When Al₆PtBa (P4/mmm) is calculated with PBEsol, the V/N is 20 Å3/atom.
When Ta substituting for Y (site 2 of 2) in YInO3 (P63cm) (1 in 6) is calculated with PBEsol (remark: doubtful), the total spin magnetic moment of the cell is 0.250 μB and the largest single-site spin moment (m_max) is 0.015 μB.
We ran r2SCAN on a neutral Cl vacancy (6-fold site) in RbCuCl3 (I4/mmm) (40-atom cell) and found that its average outward breathing displacement of the defect's nearest neighbours is 0.120 Å and its maximum change in position of a host atom is 0.411 Å.
When ordered In₀.₂Al₀.₈P₀.₄As₀.₆ (Cm) is calculated with r2SCAN+D3(BJ), the reciprocal of the direction-averaged inverse hole effective mass is 0.301 m0.
When the (100) surface of La2Ag2O5 (C2/m) (6.1 Å film) is calculated with HSE06 (remark: doubtful: it includes the strain energy of another functional's geometry), the surface energy per unit area is 0.6 J/m².
When a neutral missing Te atom (site 4 of 4) in ordered Zr₀.₇₅Ti₀.₂₅Te₂ (C2/m) (24-site supercell) is calculated with rVV10, the density of electronic states g(E) within roughly 0.4 eV on either side of the Fermi level is 0.567 states/eV per atom.
When a neutral missing In atom (site 2 of 2) in In₃Pt₁₂Mo (P4/mmm) (vs. pure elements, 32 atoms/cell) is calculated with PBEsol, the formation energy E_f is 2.7 eV.
When AgBa₂O₄ (I4/mmm) is calculated with SevenNet-l3i5 (machine-learned potential), the V/N is 17 Å3/atom.
When LaPdGe2Si (I4mm) is calculated with r2SCAN+D3(BJ)-ATM, the density of electronic states g(E) within roughly 0.2 eV on either side of the Fermi level is 0.243 states/eV per atom.
We ran HSE06 on Li5Y3 (Amm2) (remark: doubtful) and found that its B0 is 24 GPa.
We ran BEEF-vdW on the (110) surface of CeSi2 (I41/amd) (10.0 Å film) (remark: doubtful: it includes the strain energy of another functional's geometry) and found that its surface energy per unit area is 1.1 J/m².
When the (100) In₂CdGeAs₄ surface (I-42m) (15.1 Å thick layer) is calculated with HSEsol, the computed electronic band gap is 0.0 eV.
When the (110) ZnCuLaMg surface (F-43m) (12.2 Å thick layer) is calculated with r2SCAN, the avg. NN distance rNN is 2.844 Å, the separation of the film's two opposite outermost atomic planes is 10.36 Å and the minimum interatomic distance is 2.748 Å.
When the (100) In₂AuBaGe surface (I4mm) (7.0 Å thick layer) is calculated with HSEsol, the work function is 3.7 eV.
When a neutral missing Te atom (site 1 of 2) in ordered PbS₀.₃₇₅Se₀.₁₂₅Te₀.₅ (R-3m) (vs. pure elements, 32 atoms/cell) is calculated with MACE-MPA-0 (machine-learned potential), the formation energy E_f is 1.8 eV.
When the (110) surface of Rh2ZnGe (P4/mmm) (8.5 Å film) is calculated with r2SCAN (remark: doubtful), the density of electronic states g(E) within roughly 0.2 eV on either side of the Fermi level is 0.414 states/eV per atom.
When the (110) surface of AuAg8 (I4/mmm) (6.1 Å film) is calculated with LDA, the work function is 4.7 eV.
We ran BEEF-vdW on Mg incorporated on the Sc sublattice in AlNb₂Sc (P4/mmm) (1/8 substitution) and found that its density of electronic states g(E) within roughly 0.4 eV on either side of the Fermi level is 0.875 states/eV per atom.
When Mn incorporated on the Fe sublattice in FeMgLiO₃ (C2) (1/8 substitution) is calculated with HSE06, the computed max. energy gap near EF is 2.933 eV, the computed E_gap (HOMO-LUMO) is 2.933 eV, the total spin magnetic moment of the cell is 1 μB and the largest single-site spin moment (m_max) is 4.138 μB.
We ran HSE12 on the (110) surface of Y5IrZn4 (P4/mmm) (7.4 Å film) (remark: doubtful: it includes the strain energy of another functional's geometry) and found that its surface energy per unit area is 1.2 J/m².
When a (100) film of Pd7Cu5 (about 7 Å thick ({10-10} on the underlying hexagonal axes), with Ni for the outermost Cu) is calculated with MGGAC, the magnetic moment per atom is 0.2 μ_B/atom.
We ran BLYP on the (100) Ga₂Ca₂Sr surface (P4/mbm) (12.3 Å thick layer) and found that its work function is 1.2 eV.
When ordered Cs₀.₂₅K₀.₇₅ScTe₂ (Imm2) is calculated with PET-OMat-S (machine-learned potential), the enthalpy of formation is -1.2 eV atom⁻¹.
When Cd incorporated on the As sublattice in KAs₄O₆Br (P6/mmm) (1/12 substitution) is calculated with mTASK, the computed max. energy gap near EF is 4.519 eV and the computed E_gap (HOMO-LUMO) is 0.000 eV.